Computed values

Cu3Ga4Se8 in P-4 was studied in DFT (r2SCAN), where its energy of hydrogen adsorption with the regularized-restored SCAN (r²SCAN) functional equals -0.67 eV, its adsorption energy of OH calculated with the r²SCAN functional equals 0.28 eV and its difference in adsorption energy (H minus OH) at the r2SCAN level equals -0.96 eV.
Within DFT (r2SCAN), the (0001) surface plane of hexagonal Pd12Cu3Sn4 in P63/m, hexagonal (slab: large) is found to have an energy of hydrogen adsorption with the regularized-restored SCAN (r²SCAN) functional of -0.51 eV, an energy of sulfur adsorption with the regularized-restored SCAN (r²SCAN) functional of -1.43 eV and a hydrogen adsorption energy minus sulfur adsorption energy with the r2SCAN meta-GGA functional of 0.92 eV.
Within DFT (r2SCAN), the (001) surface plane of tetragonal Cu11O3 in I-4m2, tetragonal (slab: large) is found to have an energy of hydrogen adsorption with the regularized-restored SCAN (r²SCAN) functional of 0.52 eV, an energy of oxygen adsorption with the regularized-restored SCAN (r²SCAN) functional of 2.09 eV and a hydrogen adsorption energy minus oxygen adsorption energy with the r2SCAN meta-GGA functional of -1.57 eV.
Within DFT (r2SCAN), the (010) surface plane of monoclinic Ir10Cu2Au16Be12Cd2Al3 in Cm, monoclinic is found to have an energy of hydrogen adsorption with the regularized-restored SCAN (r²SCAN) functional of -0.03 eV, an energy of oxygen adsorption with the regularized-restored SCAN (r²SCAN) functional of 1.23 eV and a hydrogen adsorption energy minus oxygen adsorption energy with the r2SCAN meta-GGA functional of -1.27 eV.
Within DFT (r2SCAN), the (001) surface of Ni8Zn6SnGe in C2/m (slab: large) is found to have an energy of hydrogen adsorption with the regularized-restored SCAN (r²SCAN) functional of -0.31 eV, an energy of oxygen adsorption with the regularized-restored SCAN (r²SCAN) functional of 0.88 eV and a hydrogen adsorption energy minus oxygen adsorption energy with the r2SCAN meta-GGA functional of -1.20 eV.
The (112) surface of PdAuPbP2 in Cmcm (slab: large) was studied in DFT (r2SCAN), where its energy of hydrogen adsorption with the regularized-restored SCAN (r²SCAN) functional equals -0.62 eV, its adsorption energy of CO calculated with the r²SCAN functional equals -0.46 eV and its difference in adsorption energy (H minus CO) at the r2SCAN level equals -0.17 eV.
The (10-10) surface of Nb3Se4 in P63/m was studied in DFT (r2SCAN), where its energy of hydrogen adsorption with the regularized-restored SCAN (r²SCAN) functional equals -1.00 eV, its energy of nitrogen adsorption with the regularized-restored SCAN (r²SCAN) functional equals -1.97 eV and its hydrogen adsorption energy minus nitrogen adsorption energy with the r2SCAN meta-GGA functional equals 0.96 eV.
Within DFT (r2SCAN), the (001) surface plane of tetragonal Co2BeZn in P4/mmm, tetragonal (slab: large) is found to have an energy of hydrogen adsorption with the regularized-restored SCAN (r²SCAN) functional of -0.68 eV.
The (0001) surface plane of hexagonal RuIr2Zn9 in P63/mmc, hexagonal was studied in DFT (r2SCAN), where its energy of hydrogen adsorption with the regularized-restored SCAN (r²SCAN) functional equals -0.57 eV.
The (101) surface plane of orthorhombic RhPtGe2 in Pmn21, orthorhombic (slab: large) was studied in DFT (r2SCAN), where its energy of hydrogen adsorption with the regularized-restored SCAN (r²SCAN) functional equals -0.38 eV.
The (001) surface plane of tetragonal Zr2Ge2PS in P4mm, tetragonal (slab: large) was studied in DFT (r2SCAN), where its energy of hydrogen adsorption with the regularized-restored SCAN (r²SCAN) functional equals -0.78 eV, its energy of sulfur adsorption with the regularized-restored SCAN (r²SCAN) functional equals -0.83 eV and its hydrogen adsorption energy minus sulfur adsorption energy with the r2SCAN meta-GGA functional equals 0.05 eV.
Within DFT (r2SCAN), the (001) surface plane of tetragonal TaSiAs in P4/nmm, tetragonal (slab: large) is found to have an energy of hydrogen adsorption with the regularized-restored SCAN (r²SCAN) functional of -0.10 eV.
The (131) surface plane of orthorhombic Nb2B3 in Cmcm, orthorhombic was studied in DFT (r2SCAN), where its energy of hydrogen adsorption with the regularized-restored SCAN (r²SCAN) functional equals -0.59 eV, its energy of chlorine adsorption with the regularized-restored SCAN (r²SCAN) functional equals -1.73 eV and its hydrogen adsorption energy minus chlorine adsorption energy with the r2SCAN meta-GGA functional equals 1.14 eV.
Pt2Si in I4/mmm (slab: large) was studied in DFT (r2SCAN) (remark: −0.58 eV on another face), where its energy of hydrogen adsorption with the regularized-restored SCAN (r²SCAN) functional equals -0.10 eV.
Ni2Pd6CuAu3Al6 in Cm was studied in DFT (r2SCAN), where its energy of hydrogen adsorption with the regularized-restored SCAN (r²SCAN) functional equals -0.50 eV, its energy of oxygen adsorption with the regularized-restored SCAN (r²SCAN) functional equals -0.51 eV and its hydrogen adsorption energy minus oxygen adsorption energy with the r2SCAN meta-GGA functional equals 0.01 eV.
Within DFT (r2SCAN), the (001) surface plane of triclinic Cs4Ba4Ni11Cu5SiAs15 in P1, triclinic (slab: large) is found to have an energy of hydrogen adsorption with the regularized-restored SCAN (r²SCAN) functional of -0.26 eV.